Calculated properties

| Formula | Space group | Theory | Atomic volume [A^3/atom] |
|---|---|---|---|
| Pb4TeSe3 | #221 | r2SCAN | 31.0 |